According to B3LYP-D4/C-PCM, intermediate 2 for water attack cleaving the Si–N bond of SiF₃–N(CH₃)SiH₃, a cluster model of SiCN, in aqueous solution (3 further explicit waters, in pure water, associative path; at this point: adduct) has a Si–N(leaving group) distance of 1.988 Å, a length of the new Si-O bond of 1.640 Å and an angle θ between the newly formed bond and the bond to the leaving group (LG) of 86 degrees.

At the optB88-vdW//rev-vdW-DF2 level, AlFI₃* → AlI₃* + F* over the clean Al-terminated D023-ZrAl₃(110) surface (remark: this method puts whole depositions too far uphill) shows a reaction energy for separately adsorbed reactants and products of -0.60 eV.

According to DFT-PBEsol, polar orthorhombic HfO₂ (space group 29) with cation-site Li at 6.25% and compensating O vacancies on 4.69% of the O sublattice (zero stress, single Hf₃₀Li₂O₆₁ SQS, single domain, axis 1 ∥ long axis, axis 3 ∥ P (fluorite reference)) (remark: not checked against measurements) has a 33 component of the piezoelectric stress tensor e of -0.52 C m⁻², a 31 component of the piezoelectric stress tensor e of 0.78 C m⁻², a 32 component of the piezoelectric stress tensor e of -1.24 C m⁻², a 15 component of the piezoelectric stress tensor e of 0.44 C m⁻² and a 24 component of the piezoelectric stress tensor e of 0.97 C m⁻².

According to DD-PBE0 on HSE06 geometries, Al on Si's site next to P on Si's site in HfSiO4 (I41/amd) (charge +1, spin 1/2, about Cs symmetry, nucleus: Si with 4 O at 1.63 Å, 3.31 Å from the atom with the most spin) (remark: the isotropic part lacks core polarization) has a ²⁹Si Fermi contact term of 1.43 MHz and an anisotropic part b of the silicon-29 hyperfine interaction (where A∥ = a + 2b) of -0.33 MHz.

According to transition-state theory on HSE06-D3(BJ)//r²SCAN+rVV10, the etch step CF3I(g) → CF3 (on 1 O) + I (on 2 Ga), with the surface's Ga-O formed, and Ga-O and Ga-O parted (CF3I breaking its C-I bond) on β-Ga₂O₃(010) (clean surface) (computational cell spanning 1.37 nm² in the surface plane) (remark: not checked against measurements; its electronic state is in doubt; the surface is metastable, as it has a lower form) has a log₁₀[r(1 Torr, 250 °C)/s⁻¹] for reaction from the gas phase (r per free site) of -7.7, a log₁₀[r(1 Torr, 600 °C)/s⁻¹] for reaction from the gas phase (r per free site) of -3.9, a log base 10 of the per-second reaction rate constant of the adsorbed species at 25 °C of -18.1, a log base 10 of the per-second reaction rate constant of the adsorbed species at 250 °C of -4.9 and a log base 10 of the per-second reaction rate constant of the adsorbed species at 600 °C of 2.1.

At the hybrid DFT (HSE06) level, the tin-tantalum pair (Sn_Hf–Ta_Hf) in monoclinic HfO₂ (charge 0, spin 1/2, about C1 symmetry, nucleus: Hf with 7 O at 2.05 to 2.24 Å, 3.96 Å from the atom with the most spin) (remark: hardly checked against measurements for such a metal; this charge is never the stable one; the isotropic part lacks core polarization) shows a ¹⁷⁷Hf isotropic hyperfine parameter a_iso of 7.14 MHz and an axial part (A∥ − A_iso)/2 of the ¹⁷⁷Hf hyperfine tensor of 0.72 MHz.

At the LAK on r²SCAN geometries level, a Ga atom (neighbours O at 1.79, 1.87, 1.87 and 2.00 Å; nearest metal In at 3.01 Å; 2.3 Å from the defect) at an O vacancy (charge +2; the missing O was bonded to 1 In and 3 Ga; nearest metals Ga at 2.2 Å, Ga at 2.3 Å, Ga at 2.3 Å, In at 2.7 Å and Ga at 3.0 Å) in a-InGaO (In:Ga = 1:1) (remark: such values missed their lab check; a learned potential made the glass) shows a ⁷¹Ga NMR quadrupolar coupling parameter C_Q of 36.0 MHz and an EFG asymmetry parameter η of 0.59.

At the hybrid DFT (HSE06) level, Ru on Al's site in alpha-Al2O3 (R-3c) (charge +1, spin 1, about C1 symmetry, nucleus: O with 3 Al at 1.87 to 2.01 Å and 1 Ru at 1.93 Å, 1.93 Å from the atom with the most spin) shows a ¹⁷O isotropic hyperfine coupling constant of -3.21 MHz, a uniaxial hyperfine constant b of the oxygen-17 nucleus (A∥ = a + 2b) of -5.31 MHz, a ¹⁷O quadrupolar coupling constant C_Q of -3.49 MHz, an EFG asymmetry parameter η of 0.59, a Voronoi spin population of the atom of 0.098 electrons and an integrated s spin density inside the atomic PAW sphere of 0.001 electrons.

At the HSE06-D3(BJ)//r²SCAN+rVV10 level, the etch step (*O)SiF3 + HF(g) + NH3(g) → *OH + NH3(g) + SiF4(g) (HF breaking the last Si-O back bond, with NH3 as the proton's relay; once the site has reacted with 2 HF) on α-cristobalite SiO2(101) with 4.9 NH2 per nm² (1.63 nm² cell) (remark: not checked against measurements; the surface is metastable, as it has a lower form) shows a co-adsorption energy of the two reactant molecules (negative if bound) of -1.25 eV, a ΔE_rxn with reactants and products at infinite separation of 0.33 eV, an E(separated products) − E(separated reactants) at the best site found of 0.01 eV and a final-state energy relative to the separated reactants (products still adsorbed) of -0.86 eV.

According to DFT (r2SCAN), a Zn atom (bonded to 5 O at 1.95 to 2.32 Å) in a-InZnO (In:Zn = 2:1) (no defects, quench #7) (remark: such values missed their lab check; a learned potential made the glass) has a ⁶⁷Zn NQCC (C_Q) of -10.1 MHz and an EFG asymmetry parameter η of 0.23.

At the rev-vdW-DF2 level, SiF2(CH3)2 adsorbed on Pt(111) shows an adsorption-induced change in zero-point energy of -0.01 eV, a Bader net charge Q_ads of -0.02 e, an adsorption-induced work function change at a coverage of one adsorbate per 1.29 nm² of 0.00 eV and a maximum harmonic vibrational wavenumber of the adsorbate of 3029 cm^-1.

According to CCSD(T)//ωB97X-D3(BJ), the exchange reaction InH(CH₃)₂(g) + AlH₃(g) → InH₂(CH₃)(g) + AlH₂(CH₃)(g) (remark: not checked against measurements) has a 298 K reaction enthalpy of -18.1 kJ/mol.

According to DFT (r2SCAN), Zn migration by the vacancy mechanism in AuAl2 (Fm-3m) (on Al's site, paired with a vacancy of Al) (remark: this method missed its lab check) has a Q at fixed vacancy concentration of 1.06 eV.

At the DFT (r2SCAN) level, Co_i in amorphous HfAl₂O₅ (+2 charge state, Fermi level at the middle of the gap, averaged over supercells using the most stable site in each) (remark: not checked against measurements; a learned potential made the glass) shows a solution energy with bulk cobalt as the reference state of 0.55 eV and a solution energy referenced to the isolated Co atom of -4.08 eV.

According to DFT-PBEsol, the band of the bend of CH bonded to two C and Ir (the 5th highest in wavenumber of 5 such; 3 modes per cell) at the reacting site after the step RuCp2 → Ru(C5H5)* + C5H5* on bare Ir(111) (1.0 nm² cell) (remark: such values missed their lab check in r2SCAN+rVV10; the product may have lower forms) has an intensity-weighted centroid of the harmonic frequencies of 801 cm^-1.

At the HISS level, O vacancy with added N near the amorphous HfO₂/amorphous In₂O₃ interface (a-HfO₂ side of interface 1, d = 2.0 Å) (remark: one site in one model; the defect moves or rebonds away from this site; includes a wider rearrangement of the stack; the same calculation in HSE06 missed its lab check) shows a (+4/+1) charge transition level above the a-In₂O₃ VBM of 2.52 eV.

According to harmonic transition-state theory on optB88-vdW//rev-vdW-DF2, the reaction Rh(EtCp)(CO)2* → Rh(cyclo[C(CHCH3)CHCHCHCH])(CO)2* + H* on Rh(111) precovered with 1.3 (EtCp) per nm² (1.57 nm² of surface per periodic cell) (remark: the same calculation in rev-vdW-DF2 missed its lab check on clean surfaces' barriers; may be too fast, as any rise to the separated fragments isn't counted) has a log10 k_fwd (s⁻¹) at 200 °C of 6.9, a log10 k_fwd (s⁻¹) at 300 °C of 7.9, a log10 k_fwd (s⁻¹) at 400 °C of 8.6 and a log10 of the reactive uptake coefficient at 300 °C, excluding site blocking by the layer of 0.0.

At the HISS level, Ag on Hf's site in HfZrO4 (Pc) (net spin 1 μB at charge -2 and 0 μB at charge -3) (remark: the host also self-traps holes; such barriers missed their lab check, and real ones can be far lower) shows a Marcus barrier for hole capture in charge state -3 of 0.94 eV.

At the rev-vdW-DF2 level, an ordered monolayer of the amine C4H11N (R-NH2 → RNH2*, R = butyl) on bare (100) surface of ZrN (3.82 × 10¹⁴ molecules/cm², 2 per cell) (remark: this kind of calculation missed its lab check; such tilts were far too large) shows a mean polar angle of the tail axes w.r.t. the surface normal of 56.5 degrees.

According to HSE06 on r²SCAN geometries, a Zn atom (bonded to 4 O at 1.96 to 2.05 Å) in a-InZnO (In:Zn = 1:2) (no defects, quench #4) (remark: such values missed their lab check; a learned potential made the glass) has a ⁶⁷Zn NQCC (C_Q) of 17.3 MHz.

At the r²SCAN+rVV10//rev-vdW-DF2 level, the reaction Ni(CH2CHCH2)(Cp)* → Ni(CH2CCH2)(Cp)* + H* on Ni-terminated δ-Ni2Si(100) (axes b < a < c) precovered with 1.9 CH2CHCH2 per nm² (1.05 nm² of surface per periodic cell) (remark: the same calculation in rev-vdW-DF2 missed its lab check on clean surfaces' barriers; the layer rearranges into a higher form than its reference, and a lower one may exist; close to its periodic image, so may depend on the cell's size; DFT didn't follow the whole path; it binds differently on the clean surface) shows a transition-state destabilisation relative to the clean surface, both energies referenced to the gas (positive = less stable) of 0.97 eV.

According to DFT (r2SCAN), an In atom (bonded to 5 O at 2.10 to 2.22 Å) in amorphous multicomponent oxide with In, Ga and Zn cations in a mole ratio of 2:3:1 (no defects, quench #7) (remark: such values missed their lab check, which had only other elements; a learned potential made the glass) has a C_Q(¹¹⁵In) of 187 MHz and an EFG asymmetry parameter η of 0.81.

According to PBEsol + non-self-consistent spin-orbit coupling on rescaled r²SCAN geometries, W₂N (I4₁/amd) (remark: not checked against measurements) has a ballistic conductance per cross-sectional area of the bulk crystal for [110] transport at room temperature of 0.882 ×10¹⁵ S/m².

According to DFT (LDA), P42/nmc tetragonal Hf₀.₅Zr₀.₅O₂ containing 12.5% yttrium and 6.25% tungsten on the metal sites (zero stress, one Hf₁₃Zr₁₃Y₄W₂O₆₄ special quasirandom structure (SQS)) (remark: not checked against measurements; the tetragonal cell is distorted, and is tetragonal only on average) has a theoretical electronic band gap (counting any defect levels) of 3.00 eV.

According to B3LYP-D4/C-PCM, the third saddle point along the H₃PO₄-promoted aqueous hydrolysis of the Si-O bond of SiF₃-OSi(OSiH₃)₃ (cluster model for SiO₂) (3 further explicit waters, etchant at 1 mol/L, associative path; at this point: 2 H transfers) has a Si–O(leaving group) distance of 1.828 Å and an imaginary frequency (absolute value) of 510 cm^-1.

At the DFT (r2SCAN) level, a CuInP2S6-type monolayer of CuLaP2Se6 (uniform polarization reversal at fixed lattice) (remark: not checked against measurements) shows a barrier to ferroelectric switching of 124.69 meV per 10-atom cell.

At the r²SCAN ΔSCF on r²SCAN+rVV10 geometries level, a W atom (bonded to 5 Cl, and to O of the surface) of intact adsorbed WCl5 on Ru(0001) surface with a 1/4 ML p(2×2) oxygen adlayer in hcp hollow sites (adsorption density 0.99 nm⁻²) (remark: its lab check passed, but had no case like this; its calibration, in a metal, may not carry over; about the mean of a spin-split line; less sure for a transition metal in a compound) shows a W 4f7/2 binding energy (referenced to the Fermi level, calibrated to one measured line) of 32.23 eV.

According to DFT (r2SCAN), anatase TiO₂:F (I41/amd) with F_O on 0.781% of O sites, 4.6×10²⁰ cm⁻³ (neutral dopants arranged periodically, fixed undoped r2SCAN cell, without spin-orbit interaction) (remark: not checked against measurements) has a rigid-band Fermi level above the CBM of the pristine host at the same electron density of 0.213 eV and a DOS(E_F) of the pristine host under equivalent rigid-band electron doping of 3.6e+21 per eV per cm³.

At the PBEsol on HSE06 geometries level, the gallium-vacancy pair (Ga_Ge–V_O) in rutile GeO₂ (charge 0, spin 1/2, about Cs symmetry, nucleus: Ge with 5 O at 1.79 to 1.85 Å, 3.63 Å from the atom with the most spin) (remark: this charge is never the stable one; the isotropic part lacks core polarization) shows an a_iso(⁷³Ge) of -31.9 MHz and a uniaxial part (A∥ − A_iso)/2 of the Ge-73 hyperfine tensor of -1.20 MHz.

According to r²SCAN+rVV10, the etch step (*Ge)2(*GeBr)GeBr + HF(g) → (*Ge)2GeBrF + *GeHBr (HF breaking the Ge-Ge dimer bond) on germanium (100) surface in the 2×1 reconstruction with one bromine atom at each end of every dimer (computational cell spanning 1.28 nm² in the surface plane) (remark: this method missed its lab check on barriers) has an activation energy from the adsorbed state of 1.83 eV, a transition state energy E_TS referenced to the free reactants of 1.53 eV, an E_a (reverse) of 1.05 eV and a largest energy rise from any state to a later one on the reaction profile (overall barrier) of 1.83 eV.

At the HSE06 on r²SCAN geometries level, substitutional Si on the Sb site at the Sb-core 30° Shockley partial in GaSb (F-43m) (Burgers vector 1/6⟨112⟩, line along ⟨110⟩, glide plane (111), core structure: glide set, with its core atoms paired along the line, one defect per 17.3 Å of line) (remark: the same calculation in r2SCAN missed its lab check in Si; includes the potential of a charged line, which depends on the cell; an electronic state is unsure) shows an E_b to the dislocation (q = -1, E_b > 0 attractive) of 0.26 eV.

At the hybrid DFT (HSE06) level, (La, V) co-doped monoclinic ZrO₂ (P21/c) with 9.38% La and 9.38% V on the cation sites (zero stress, one Zr₂₆La₃V₃O₆₄ special quasirandom structure (SQS)) (remark: not checked against measurements) shows a direction-averaged optical permittivity of 4.62.